Simulation summary

| Compound | Symmetry | Case | Method | Remark | Result |
|---|---|---|---|---|---|
| ordered Mg<sub>0.25</sub>Hg<sub>0.5</sub>Zn<sub>0.25</sub>S | R3m, no. 160 | - | HISS | without LO-TO splitting | highest phonon wavenumber at q = 0 (without LO–TO splitting) 383 1/cm |
| ordered Hf<sub>0.75</sub>Ti<sub>0.25</sub>O<sub>2</sub> | P-43m, no. 215 | - | DFT (PBEsol) | - | theoretical E<sub>g</sub> 3.40 eV |
| Al<sub>2</sub>MnTe<sub>4</sub> | I-42m, no. 121 | [001]–[110] shear strain: +2.25% | mTASK | - | magnetic moment per atom 0.00 μ_B/atom |
| MgZnO2 | R3m | -2% biaxial strain in the (0001) plane | PET-MAD-S 1.6 (machine-learned potential) | - | atomic volume 11.5 Å3/atom |
| MnP-type palladium monosilicide | - | under biaxial strain of -3% in the (001) plane | HSE06 hybrid DFT | without LO-TO splitting | highest phonon wavenumber at q = 0 (without LO–TO splitting) 410 1/cm |
| InAgPdCo | Pmmm, no. 47 | [001]–[010] shear strain: +3% | CHGNet 0.3.0 (machine-learned potential) | doubtful: it relaxed to a cell whose proportions differ from the given one's by over 8% | total energy per atom referenced to zero strain 2.160 meV per atom; τ 1.373 GPa |
| Sn<sub>2</sub>Co<sub>2</sub>Ba | I4/mmm, no. 139 | - | HSE06 hybrid DFT | doubtful: the cell isn't fully relaxed | E<sub>f</sub> -0.22 eV atom⁻¹ |
| BiSrPO<sub>6</sub> | P312, no. 149 | cell parameters taken from BaBiPO<sub>6</sub> | r2SCAN meta-GGA | without LO-TO splitting | highest phonon wavenumber at q = 0 (without LO–TO splitting) 678 1/cm |
| Mg2ScAg | P4mm | on the lattice of Mg2ScCu | WC | - | DOS within ~0.2 eV of E<sub>F</sub> 0.658 states/eV per atom; Fermi-surface average of v<sub>F</sub> 4.983 10⁵ m/s |
| In<sub>3</sub>AlP<sub>3</sub>Bi | Cm, no. 8 | - | HISS | - | theoretical E<sub>g</sub> 0.52 eV |
| PtRh<sub>2</sub>LaB | P4/mmm, no. 123 | - | r2SCAN meta-GGA | - | atomic volume 15.9 Å3/atom |
| GaMg<sub>2</sub>PN<sub>4</sub> | Pmn2<sub>1</sub>, no. 31 | under biaxial strain of -0.8% in the (001) plane | r2SCAN+D3(BJ) | - | atomic volume 10.7 Å3/atom |
| ordered In<sub>0.5</sub>Al<sub>1.5</sub>NAs | Cm, no. 8 | - | DFT-LDA | - | atomic volume 16.3 Å3/atom |
| Ag4Pt2InAl | P-6m2 | - | DFT (PBEsol) | - | theoretical E<sub>g</sub> 0.00 eV |
| B<sub>2</sub>NP | I-42d, no. 122 | - | DFT-LDA | - | E<sub>f</sub> -0.60 eV atom⁻¹ |
| Ag<sub>2</sub>ScMg | Fm-3m, no. 225 | cell parameters taken from MgScCu<sub>2</sub> | HSE06 hybrid DFT | - | DOS within ~0.2 eV of E<sub>F</sub> 0.454 states/eV per atom; Fermi-surface average of v<sub>F</sub> 7.133 10⁵ m/s |